Relaxed structures from a DFT study of Cd on Zn's site at the Zn core of the 30° Shockley partial in ZnTe (F-43m)

They can include metastable forms and reference structures, such as a clean host or a free molecule. Learned potentials proposed many of the starting structures, and made any amorphous part.

Carriers that the clean core traps (288 Te and 288 Zn atoms, charge +2), relaxed in r2SCAN:
576
Lattice="23.1802 -21.2111 1.0321 21.8721 21.2111 -1.1864 0 0 17.2967" pbc="T T T"
Te 11.879 10.122 -0.565
Zn 14.388 10.996 -0.451
Zn 29.385 11.047 -0.525
Te 29.381 13.674 -0.482
Te 16.925 6.589 -0.391
Zn 19.425 7.474 -0.351
Zn 26.925 7.516 -0.409
Te 19.411 10.126 -0.379
Te 26.903 10.151 -0.427
Zn 21.908 11.014 -0.374
Te 14.418 13.663 -0.441
Zn 16.932 14.536 -0.362
Zn 24.419 14.557 -0.377
Zn 24.515 3.975 -0.265
Te 24.449 6.614 -0.347
Te 21.924 13.664 -0.347
Te 24.466 17.205 -0.297
Zn 19.513 18.093 -0.254
Te 27.228 -0.456 -0.06
Zn 22.223 0.438 -0.081
Zn 29.662 0.501 -0.078
Zn 27.427 -3.107 0.147
Te 17.421 -3.985 0.15
Te 15.005 -7.52 0.348
Te 32.583 -3.912 0.277
Zn 12.441 -3.146 0.34
Zn 32.565 -6.606 0.374
Zn 10.003 -6.68 0.582
Te 9.982 -4.062 0.654
Te 40.175 -4.016 0.749
Zn 35.125 -3.14 0.652
Zn 5.088 -3.106 0.834
Te 42.845 -0.46 0.923
Te 5.204 -0.452 0.997
Te 35.367 -0.451 0.952
Zn 40.377 0.452 0.968
Zn 2.743 0.471 1.051
Te 40.56 3.096 1.181
Zn 5.511 3.989 1.298
Zn 35.692 4.095 1.332
Te 35.677 6.705 1.404
Zn 33.169 0.727 1.542
Zn 8.102 7.483 1.485
Te 10.692 3 1.579
Te 33.182 3.286 1.599
Zn 30.652 7.573 1.612
Te 30.648 10.193 1.622
Zn 13.177 3.932 1.722
Te 13.155 6.591 1.672
Te 28.19 6.643 1.748
Te 15.653 10.127 1.722
Zn 25.651 11.03 1.743
Zn 28.147 14.562 1.697
Zn 28.224 4.013 1.823
Te 20.695 6.604 1.821
Zn 15.66 7.469 1.758
Zn 23.184 7.493 1.812
Te 23.162 10.137 1.787
Zn 18.157 11.006 1.779
Te 18.181 13.662 1.8
Te 25.657 13.673 1.774
Zn 20.685 14.549 1.82
Te 18.273 3.073 1.871
Te 25.777 3.083 1.906
Zn 20.763 3.958 1.9
Te 20.744 17.202 1.898
Zn 23.248 18.108 1.881
Te 15.983 -0.469 2.08
Te 23.488 -0.454 2.098
Te 30.964 -0.442 2.112
Zn 11.154 0.374 2.062
Zn 18.462 0.434 2.056
Zn 25.956 0.446 2.082
Te 26.162 -18.098 2.29
Zn 21.192 -17.208 2.316
Te 21.165 -3.976 2.265
Te 28.73 -3.969 2.336
Zn 16.159 -3.106 2.305
Zn 23.652 -3.099 2.258
Te 21.254 -14.565 2.391
Te 28.756 -14.57 2.41
Zn 23.758 -13.678 2.377
Te 23.776 -11.028 2.395
Zn 26.28 -10.154 2.419
Zn 18.783 -10.141 2.428
Te 18.747 -7.502 2.402
Te 26.268 -7.498 2.379
Zn 21.238 -6.622 2.356
Zn 28.774 -6.637 2.434
Zn 31.239 -3.119 2.387
Zn 16.308 -13.649 2.476
Te 31.302 -11.06 2.507
Te 16.288 -11.021 2.51
Zn 13.751 -6.666 2.523
Te 13.706 -4.037 2.471
Zn 33.809 -10.184 2.611
Te 33.825 -7.504 2.56
Zn 11.278 -10.169 2.674
Te 11.266 -7.547 2.715
Zn 36.346 -6.669 2.747
Te 36.4 -3.997 2.817
Zn 8.788 -3.118 2.855
Zn 38.937 -3.129 2.915
Te 6.301 -4.011 2.969
Te 8.844 -0.483 3.045
Te 39.104 -0.466 3.111
Zn 36.671 0.503 3.137
Zn 44.102 0.455 3.1
Te 1.526 -0.447 3.215
Zn 6.429 0.507 3.158
Zn 39.359 4.014 3.357
Te 6.778 3.123 3.462
Te 36.853 3.124 3.467
Zn 9.352 3.963 3.639
Zn 34.427 7.57 3.588
Te 9.352 6.614 3.672
Zn 31.886 4.123 3.781
Te 31.923 6.726 3.758
Zn 11.875 7.461 3.813
Te 11.883 10.134 3.763
Zn 29.387 11.053 3.799
Te 29.388 13.681 3.841
Te 14.509 3.068 3.925
Te 16.935 6.605 3.937
Zn 26.924 7.517 3.914
Te 19.414 10.133 3.945
Te 26.905 10.153 3.896
Zn 14.392 11.001 3.876
Te 14.42 13.666 3.884
Zn 24.422 14.563 3.947
Te 29.487 3.12 3.991
Zn 17.003 3.958 4.017
Te 24.448 6.614 3.976
Zn 19.433 7.484 3.976
Zn 21.911 11.019 3.951
Te 21.926 13.669 3.977
Zn 16.933 14.536 3.963
Te 24.472 17.211 4.028
Te 22.038 3.077 4.078
Zn 24.511 3.974 4.057
Zn 19.512 18.092 4.07
Te 19.732 -0.453 4.24
Zn 22.211 0.437 4.236
Zn 29.664 0.501 4.248
Te 12.374 -0.503 4.339
Te 27.231 -0.455 4.265
Zn 14.805 0.454 4.257
Te 24.932 -3.975 4.437
Zn 19.896 -3.095 4.415
Te 22.417 -18.108 4.468
Zn 24.929 -17.209 4.462
Te 25.001 -14.561 4.536
Te 22.499 -7.5 4.523
Zn 24.996 -6.627 4.529
Te 17.418 -3.985 4.473
Zn 27.427 -3.106 4.47
Te 17.522 -14.56 4.624
Zn 20.022 -13.672 4.561
Zn 27.517 -13.69 4.577
Te 20.025 -11.029 4.585
Te 27.54 -11.032 4.587
Zn 22.523 -10.148 4.556
Te 30.058 -7.499 4.612
Zn 17.489 -6.627 4.564
Te 32.583 -3.914 4.601
Zn 12.454 -3.127 4.625
Zn 15.036 -10.154 4.685
Zn 30.055 -10.175 4.664
Te 15.006 -7.523 4.678
Zn 32.565 -6.608 4.698
Te 12.538 -11.021 4.82
Zn 10.017 -6.686 4.897
Te 10.01 -4.063 4.962
Zn 35.125 -3.141 4.976
Te 40.174 -4.016 5.073
Zn 5.097 -3.098 5.153
Te 42.837 -0.46 5.243
Te 35.369 -0.452 5.276
Te 5.259 -0.446 5.334
Zn 10.084 0.384 5.32
Zn 40.371 0.453 5.29
Zn 2.781 0.464 5.395
Te 40.558 3.096 5.504
Zn 5.528 3.984 5.633
Zn 35.693 4.093 5.657
Te 35.678 6.703 5.728
Te 10.581 2.998 5.8
Zn 8.113 7.465 5.846
Zn 33.171 0.727 5.868
Te 33.183 3.285 5.923
Zn 30.652 7.575 5.935
Te 30.648 10.195 5.946
Zn 13.139 3.854 6.031
Te 13.126 6.539 5.994
Te 15.643 10.109 6.047
Zn 28.145 14.558 6.022
Zn 28.222 4.013 6.146
Te 20.7 6.607 6.146
Te 28.189 6.644 6.072
Zn 15.633 7.443 6.083
Zn 23.188 7.494 6.137
Te 23.163 10.138 6.111
Zn 18.148 10.995 6.104
Zn 25.652 11.029 6.067
Te 18.177 13.654 6.125
Te 25.655 13.671 6.098
Zn 20.681 14.544 6.145
Te 18.285 3.076 6.202
Te 25.775 3.083 6.229
Zn 20.771 3.962 6.228
Te 20.74 17.198 6.222
Zn 23.243 18.104 6.205
Te 16.028 -0.468 6.432
Te 23.482 -0.453 6.418
Te 30.966 -0.442 6.437
Zn 18.494 0.438 6.398
Zn 25.952 0.445 6.404
Te 26.175 -18.101 6.619
Zn 21.189 -17.208 6.638
Te 21.164 -3.976 6.587
Zn 16.154 -3.114 6.631
Zn 23.651 -3.098 6.581
Te 21.252 -14.564 6.714
Te 28.763 -14.576 6.747
Zn 23.756 -13.676 6.699
Te 23.774 -11.027 6.718
Zn 26.279 -10.153 6.74
Te 18.747 -7.5 6.726
Te 26.268 -7.497 6.701
Zn 21.238 -6.622 6.68
Te 28.731 -3.968 6.659
Zn 31.24 -3.119 6.711
Zn 16.309 -13.651 6.801
Te 31.304 -11.071 6.845
Te 16.289 -11.023 6.835
Zn 18.783 -10.141 6.753
Zn 13.748 -6.646 6.843
Zn 28.773 -6.634 6.754
Te 13.693 -4.017 6.793
Zn 33.807 -10.181 6.939
Te 33.824 -7.502 6.885
Zn 11.277 -10.159 7
Te 11.264 -7.536 7.045
Zn 36.346 -6.668 7.071
Te 36.4 -3.996 7.142
Zn 8.79 -3.154 7.14
Zn 38.938 -3.128 7.239
Te 6.296 -4.017 7.293
Te 8.951 -0.566 7.426
Te 39.106 -0.465 7.437
Zn 44.09 0.457 7.416
Te 1.508 -0.451 7.526
Zn 6.51 0.441 7.539
Zn 36.673 0.503 7.462
Zn 39.359 4.014 7.682
Te 6.781 3.074 7.802
Te 36.854 3.124 7.792
Zn 34.427 7.569 7.911
Zn 9.361 3.825 7.99
Te 9.367 6.524 8.016
Zn 31.885 4.122 8.104
Te 31.923 6.726 8.081
Zn 11.867 7.446 8.133
Te 11.879 10.122 8.084
Zn 29.385 11.047 8.124
Te 14.47 3.039 8.248
Zn 26.925 7.516 8.239
Te 26.903 10.151 8.221
Zn 14.388 10.996 8.198
Te 14.418 13.663 8.207
Te 29.381 13.674 8.166
Te 29.486 3.12 8.314
Zn 16.973 3.935 8.332
Te 16.925 6.589 8.257
Te 24.449 6.614 8.301
Zn 19.425 7.474 8.298
Te 19.411 10.126 8.269
Zn 21.908 11.014 8.275
Te 21.924 13.664 8.301
Zn 16.932 14.535 8.286
Zn 24.419 14.557 8.272
Te 22.043 3.078 8.404
Zn 24.515 3.975 8.383
Te 24.466 17.205 8.351
Zn 19.513 18.093 8.395
Zn 14.692 0.402 8.535
Te 12.243 -0.579 8.587
Te 19.75 -0.455 8.576
Te 27.229 -0.456 8.588
Zn 22.223 0.439 8.567
Zn 29.662 0.501 8.571
Zn 19.899 -3.098 8.74
Te 22.413 -18.107 8.79
Zn 24.925 -17.207 8.78
Te 22.499 -7.499 8.847
Te 17.421 -3.985 8.798
Te 24.932 -3.976 8.76
Zn 27.427 -3.107 8.795
Te 17.524 -14.561 8.949
Te 24.997 -14.56 8.858
Zn 20.023 -13.672 8.886
Zn 27.508 -13.681 8.897
Te 20.026 -11.029 8.91
Te 27.537 -11.025 8.909
Zn 22.524 -10.148 8.881
Te 30.056 -7.489 8.934
Zn 17.489 -6.627 8.89
Zn 24.997 -6.628 8.853
Te 32.583 -3.912 8.926
Zn 15.036 -10.151 9.007
Zn 30.049 -10.158 8.983
Te 15.005 -7.52 8.996
Zn 32.565 -6.605 9.023
Zn 12.441 -3.147 8.988
Te 12.538 -11.022 9.141
Zn 10.003 -6.68 9.23
Te 9.982 -4.063 9.303
Zn 35.125 -3.14 9.3
Te 40.175 -4.016 9.397
Zn 5.088 -3.106 9.482
Te 5.204 -0.452 9.646
Te 35.367 -0.452 9.6
Te 42.845 -0.459 9.571
Zn 40.377 0.452 9.617
Zn 2.744 0.471 9.699
Te 40.56 3.096 9.829
Zn 5.511 3.989 9.947
Zn 35.692 4.095 9.981
Te 35.677 6.705 10.052
Zn 8.102 7.483 10.133
Zn 33.169 0.727 10.19
Te 10.692 3.001 10.228
Te 33.182 3.285 10.247
Te 13.155 6.591 10.32
Zn 30.652 7.573 10.26
Te 30.648 10.193 10.271
Zn 28.148 14.562 10.346
Zn 13.177 3.933 10.37
Te 28.19 6.643 10.397
Zn 15.66 7.469 10.406
Te 15.653 10.127 10.37
Te 23.162 10.137 10.435
Zn 18.157 11.006 10.427
Zn 25.651 11.031 10.391
Te 18.181 13.662 10.449
Te 25.657 13.673 10.423
Te 18.273 3.073 10.519
Zn 20.763 3.958 10.548
Zn 28.224 4.013 10.471
Te 20.695 6.604 10.469
Zn 23.184 7.493 10.46
Zn 20.685 14.549 10.469
Te 20.744 17.202 10.547
Zn 23.248 18.108 10.53
Te 25.777 3.083 10.554
Te 15.983 -0.469 10.729
Te 23.489 -0.454 10.746
Zn 11.155 0.374 10.711
Zn 18.462 0.434 10.704
Zn 25.956 0.446 10.731
Te 30.964 -0.442 10.76
Te 26.162 -18.098 10.939
Te 21.165 -3.976 10.914
Zn 23.652 -3.099 10.906
Zn 21.192 -17.208 10.964
Te 21.254 -14.565 11.039
Zn 23.758 -13.678 11.026
Te 23.776 -11.028 11.044
Te 26.268 -7.498 11.027
Zn 21.238 -6.622 11.005
Te 28.73 -3.969 10.984
Zn 16.159 -3.107 10.954
Zn 31.239 -3.119 11.035
Te 28.756 -14.57 11.058
Zn 16.308 -13.649 11.125
Zn 26.28 -10.154 11.067
Zn 18.783 -10.141 11.077
Te 18.747 -7.502 11.05
Zn 28.774 -6.637 11.082
Te 13.706 -4.037 11.12
Te 31.302 -11.06 11.155
Te 16.288 -11.021 11.158
Te 33.825 -7.504 11.209
Zn 13.751 -6.666 11.171
Zn 11.278 -10.169 11.322
Zn 33.809 -10.184 11.259
Te 11.266 -7.547 11.363
Zn 36.346 -6.669 11.395
Te 36.4 -3.996 11.466
Zn 8.788 -3.118 11.504
Te 6.301 -4.011 11.618
Zn 38.937 -3.129 11.563
Te 8.844 -0.483 11.691
Zn 44.102 0.455 11.749
Te 39.103 -0.466 11.759
Zn 6.429 0.508 11.808
Zn 36.671 0.503 11.785
Te 1.526 -0.447 11.863
Zn 39.358 4.014 12.005
Te 6.778 3.123 12.11
Te 36.853 3.124 12.116
Zn 34.427 7.57 12.237
Zn 9.352 3.963 12.288
Te 9.352 6.614 12.32
Zn 31.886 4.122 12.429
Te 31.923 6.726 12.406
Te 11.883 10.134 12.411
Zn 29.387 11.053 12.448
Zn 11.874 7.461 12.461
Te 26.905 10.153 12.545
Zn 14.393 11.001 12.524
Te 14.42 13.666 12.532
Te 29.388 13.681 12.49
Te 14.509 3.068 12.573
Te 29.487 3.12 12.639
Te 16.935 6.605 12.585
Te 24.448 6.614 12.624
Zn 19.433 7.484 12.625
Zn 26.924 7.517 12.563
Te 19.414 10.133 12.594
Zn 21.911 11.019 12.6
Te 21.926 13.669 12.625
Zn 16.933 14.536 12.612
Zn 24.422 14.563 12.596
Te 22.038 3.077 12.726
Zn 17.003 3.958 12.665
Zn 24.511 3.974 12.706
Te 24.472 17.211 12.676
Zn 19.512 18.092 12.718
Te 19.732 -0.453 12.889
Te 27.231 -0.455 12.914
Zn 22.211 0.437 12.885
Zn 14.805 0.454 12.905
Zn 29.665 0.501 12.896
Te 12.374 -0.503 12.988
Te 22.416 -18.108 13.117
Zn 24.929 -17.209 13.111
Te 17.418 -3.985 13.122
Te 24.932 -3.975 13.085
Zn 19.896 -3.095 13.064
Zn 27.427 -3.105 13.119
Te 25.001 -14.561 13.185
Zn 20.022 -13.672 13.209
Zn 27.517 -13.69 13.225
Te 20.025 -11.029 13.234
Te 27.54 -11.032 13.235
Zn 22.523 -10.148 13.204
Te 22.499 -7.5 13.171
Zn 17.489 -6.627 13.213
Zn 24.996 -6.627 13.177
Te 32.583 -3.914 13.25
Te 17.522 -14.56 13.272
Zn 15.036 -10.154 13.333
Zn 30.055 -10.175 13.312
Te 15.006 -7.523 13.326
Te 30.058 -7.499 13.26
Zn 32.565 -6.608 13.346
Zn 12.454 -3.127 13.274
Te 12.538 -11.021 13.468
Zn 10.017 -6.686 13.546
Te 10.01 -4.063 13.61
Zn 35.125 -3.14 13.624
Te 40.174 -4.016 13.722
Zn 5.097 -3.098 13.801
Te 35.369 -0.452 13.925
Te 42.837 -0.461 13.891
Zn 40.371 0.453 13.938
Te 5.259 -0.446 13.983
Zn 10.082 0.384 13.965
Zn 2.781 0.464 14.043
Te 40.558 3.096 14.152
Zn 5.528 3.984 14.281
Zn 35.693 4.094 14.305
Te 10.581 2.997 14.448
Te 35.678 6.703 14.376
Zn 33.171 0.727 14.516
Zn 8.113 7.465 14.495
Te 33.183 3.285 14.572
Te 13.126 6.539 14.642
Zn 30.652 7.575 14.583
Te 30.648 10.195 14.594
Zn 13.138 3.854 14.679
Te 28.189 6.644 14.72
Zn 15.633 7.443 14.731
Te 15.643 10.109 14.695
Zn 25.652 11.029 14.715
Te 25.655 13.671 14.746
Zn 28.145 14.557 14.67
Te 18.284 3.075 14.85
Zn 28.222 4.013 14.795
Te 20.7 6.607 14.794
Zn 23.188 7.494 14.785
Te 23.163 10.138 14.759
Zn 18.148 10.995 14.752
Te 18.177 13.654 14.773
Zn 20.681 14.544 14.793
Te 25.775 3.083 14.878
Zn 20.771 3.962 14.876
Te 20.74 17.197 14.87
Zn 23.243 18.104 14.853
Zn 18.494 0.438 15.047
Te 16.028 -0.468 15.08
Te 23.482 -0.453 15.066
Te 30.965 -0.442 15.085
Zn 25.952 0.445 15.053
Te 21.164 -3.976 15.236
Zn 23.651 -3.098 15.23
Te 26.175 -18.101 15.267
Zn 21.189 -17.208 15.286
Zn 23.756 -13.676 15.347
Te 26.268 -7.497 15.35
Zn 21.238 -6.622 15.328
Te 28.73 -3.968 15.307
Zn 16.154 -3.114 15.28
Te 21.252 -14.564 15.362
Te 28.763 -14.576 15.395
Zn 16.309 -13.651 15.45
Te 23.774 -11.027 15.367
Zn 26.279 -10.152 15.388
Zn 18.783 -10.141 15.401
Te 18.747 -7.5 15.374
Zn 28.773 -6.634 15.402
Te 13.692 -4.017 15.441
Zn 31.24 -3.119 15.359
Te 31.304 -11.071 15.493
Te 16.289 -11.023 15.483
Te 33.824 -7.502 15.534
Zn 13.748 -6.646 15.492
Zn 11.277 -10.159 15.648
Zn 33.807 -10.181 15.587
Te 11.263 -7.536 15.694
Zn 36.346 -6.668 15.72
Te 36.4 -3.996 15.79
Zn 8.789 -3.154 15.788
Te 6.296 -4.018 15.941
Zn 38.937 -3.128 15.888
Te 8.951 -0.566 16.072
Te 39.106 -0.465 16.086
Zn 36.673 0.503 16.11
Zn 44.09 0.457 16.065
Te 1.508 -0.451 16.175
Zn 6.51 0.441 16.187
Zn 39.36 4.014 16.331
Te 36.854 3.124 16.441
Te 6.781 3.074 16.45
Zn 9.361 3.825 16.638
Zn 34.427 7.569 16.559
Te 9.367 6.524 16.664
Te 31.923 6.727 16.73
Zn 31.885 4.123 16.752
Zn 11.867 7.446 16.782
Te 14.47 3.038 16.896
Te 29.486 3.12 16.962
Zn 16.972 3.935 16.98
Te 22.043 3.078 17.053
Te 12.243 -0.579 17.234
Te 19.749 -0.455 17.224
Zn 14.691 0.401 17.184
Te 22.413 -18.107 17.438
Zn 24.925 -17.207 17.429
Te 24.932 -3.976 17.409
Zn 19.899 -3.098 17.388
Te 24.997 -14.56 17.506
Zn 20.023 -13.672 17.534
Zn 27.508 -13.681 17.545
Zn 22.524 -10.148 17.529
Te 22.499 -7.499 17.495
Zn 17.489 -6.627 17.539
Zn 24.997 -6.628 17.502
Te 17.524 -14.561 17.598
Te 20.026 -11.029 17.558
Te 27.537 -11.025 17.558
Zn 30.049 -10.158 17.631
Te 30.056 -7.489 17.583
Zn 15.036 -10.151 17.655
Te 12.538 -11.022 17.789
